According to transition-state theory on optB88-vdW//r²SCAN+rVV10, the reaction HfCp(NMe2)3 → C11H22HfN3* + H* (by C-H scission; HfCp(NMe2)3 = (cyclopentadienyl)tris(dimethylamido)hafnium) at a full inhibitor layer of isopropanol (bound by iPrOH → C3H7O* + ½ H2; 3.4 per nm²) on bare Cu(111) (1.48 nm² cell, gas at 10 Pa) (remark: not checked against measurements; a product has no bond to the surface, and might desorb; assumes that the H is carried off; the inhibitors move aside, over an unknown barrier; with estimated vibrations) has a lg(r_net / s⁻¹) per site, competing pathways excluded, T = 150 °C of -6.4, a lg(r_net / s⁻¹) per site, competing pathways excluded, T = 250 °C of -5.7 and a lg(r_net / s⁻¹) per site, competing pathways excluded, T = 350 °C of -5.2.
According to transition-state theory on r²SCAN+rVV10, the reaction C5H4N* + H2O → pyridine + OH* at a full inhibitor layer of pyridine (bound by pyridine → C5H4N* + ½ H2; 4.2 per nm²) on bare Pt(111) (1.67 nm² cell, gas at 10 Pa) (remark: this method missed its lab check on layers' densities and losses; the loss may only thin the layer) has a lg(r_net / s⁻¹) per site, competing pathways excluded, T = 150 °C of -14.1, a lg(r_net / s⁻¹) per site, competing pathways excluded, T = 250 °C of -11.2, a lg(r_net / s⁻¹) per site, competing pathways excluded, T = 350 °C of -9.3 and a lg(r_net / s⁻¹) per site, competing pathways excluded, T = 450 °C of -7.8.
At the transition-state theory on optB88-vdW//r²SCAN+rVV10 level, the reaction Mo(CO)2(NO)* + H2 → Mo(CO)(NO)(H2)* + CO on amorphous TiO2 with 4.1 OH per nm², carrying the product of O-H* + Mo(MeCp)(CO)2(NO) → O-Mo(CO)2(NO)* + MeCpH (1.46 nm² cell, gas at 10 Pa) (remark: not checked against measurements; one patch of a glass that a learned potential made; with estimated vibrations) shows a lg(r_net / s⁻¹) per site, competing pathways excluded, T = 150 °C of -18.9, a lg(r_net / s⁻¹) per site, competing pathways excluded, T = 250 °C of -14.8, a lg(r_net / s⁻¹) per site, competing pathways excluded, T = 350 °C of -12.0 and a lg(r_net / s⁻¹) per site, competing pathways excluded, T = 450 °C of -10.0.
At the transition-state theory on r²SCAN+rVV10 level, the reaction [C4H9S]* + Hf(NEtMe)4 → NEtMe* + [C4H9S]Hf(NEtMe)3 (Hf(NEtMe)4 = tetrakis(ethylmethylamido)hafnium) at a full inhibitor layer of butanethiol (bound by BuSH → C4H9S* + ½ H2; 6.1 per nm²), less one molecule per cell, on clean W(110) surface (cell footprint 1.48 nm², gas pressure set to 10 Pa) (remark: not checked against measurements; from a constrained structure, not a true saddle; the final products' energy is unknown; the reference layer relaxed to a lower form; with estimated vibrations) shows a lg(r_net / s⁻¹) per site, competing pathways excluded, T = 150 °C of -88.7, a lg(r_net / s⁻¹) per site, competing pathways excluded, T = 250 °C of -73.1 and a lg(r_net / s⁻¹) per site, competing pathways excluded, T = 350 °C of -62.5.
At the transition-state theory on rev-vdW-DF2//r²SCAN+rVV10 level, the reaction O-[C3H9Si]* + Ru(acac)2(CO)2 → O-Ru(acac)(CO)2* + [C3H9Si]acac (Ru(acac)2(CO)2 = bis(acetylacetonato)dicarbonylruthenium) at a full inhibitor layer of (dimethylamino)trimethylsilane (bound by SiMe3(NMe2) + H* → SiC3H9* + C2H7N; 2.8 per nm²), less one molecule per cell, on a-SiO2 with an OH site density of 4.1 sites/nm² (cell footprint 1.45 nm², gas pressure set to 10 Pa) (remark: not checked against measurements; a higher saddle may lie on the way; crowded by its periodic images; one patch of a glass that a learned potential made; the slab has a lower form; with estimated vibrations) shows a lg(r_net / s⁻¹) per site, competing pathways excluded, T = 150 °C of -34.6, a lg(r_net / s⁻¹) per site, competing pathways excluded, T = 250 °C of -28.7 and a lg(r_net / s⁻¹) per site, competing pathways excluded, T = 350 °C of -24.7.
According to transition-state theory on optB88-vdW//r²SCAN+rVV10, the reaction N-H* + RuCp2 → N-Ru(C5H5)* + CpH (RuCp2 = bis(cyclopentadienyl)ruthenium) on a-Si3N4 with 4.3 F/nm² and 4.3 NH/nm² (cell footprint 1.16 nm², gas pressure set to 10 Pa) (remark: r2SCAN+rVV10 missed its lab check on sticking probabilities; a higher saddle may lie on the way; its edge-sharing tetrahedra may be unusually reactive; one patch of a glass that a learned potential made; the product can fall back, so it assumes a further step that takes 1 s; the slab has a lower form) has a lg(r_net / s⁻¹) per site, competing pathways excluded, T = 150 °C of -20.5, a lg(r_net / s⁻¹) per site, competing pathways excluded, T = 250 °C of -16.0, a lg(r_net / s⁻¹) per site, competing pathways excluded, T = 350 °C of -12.7 and a lg(r_net / s⁻¹) per site, competing pathways excluded, T = 450 °C of -10.5.
At the transition-state theory on rev-vdW-DF2//r²SCAN+rVV10 level, the reaction Hf(NEtMe)4 → HfC12H32N4(H)* (in which the surface's O-H bond parts, with what it took from the surface in brackets; Hf(NEtMe)4 = tetrakis(ethylmethylamido)hafnium) at a full inhibitor layer of bis(dimethylamino)dimethylsilane (bound by SiMe2(NMe2)2 + H* → SiC4H12N* + C2H7N; 1.7 per nm²), less one molecule per cell, on a-HfO2 with an OH site density of 6.7 sites/nm² (cell footprint 1.19 nm², gas pressure set to 10 Pa) (remark: not checked against measurements; a product has no bond to the surface, and might desorb; crowded by its periodic images; one patch of a glass that a learned potential made; the product can fall back, so it assumes a further step that takes 1 s; with estimated vibrations) shows a lg(r_net / s⁻¹) per site, competing pathways excluded, T = 150 °C of -4.5, a lg(r_net / s⁻¹) per site, competing pathways excluded, T = 250 °C of -7.1 and a lg(r_net / s⁻¹) per site, competing pathways excluded, T = 350 °C of -8.9.
According to transition-state theory on r²SCAN+rVV10, the reaction [C4H9S]* + RuCpEt(CO)2 → [C4H9S]Ru(C5H5)Et(CO)* + CO (RuCpEt(CO)2 = dicarbonyl(cyclopentadienyl)(ethyl)ruthenium) at a full inhibitor layer of butanethiol (bound by BuSH → C4H9S* + ½ H2; 5.6 per nm²), less one molecule per cell, on clean TiN(100) (cell footprint 1.78 nm², gas pressure set to 10 Pa) (remark: not checked against measurements; a higher saddle may lie on the way; from a constrained structure, not a true saddle; its electronic state is in doubt; other bonds change too; the reference layer relaxed to a lower form; with estimated vibrations) has a lg(r_net / s⁻¹) per site, competing pathways excluded, T = 150 °C of -35.9, a lg(r_net / s⁻¹) per site, competing pathways excluded, T = 250 °C of -29.4 and a lg(r_net / s⁻¹) per site, competing pathways excluded, T = 350 °C of -25.0.